Calculated properties

Boltzmann equation in r2SCAN run on Cs2CeO3 [Cmc2_1, no. 36] finished: mean width of the phonons, as a share of their frequency, at 300 K by the Boltzmann equation in r2SCAN = 9.28 %
DFT-r2SCAN run on Ho5BeS4 [I4/m, no. 87], (110) face finished: work function = 2.75 eV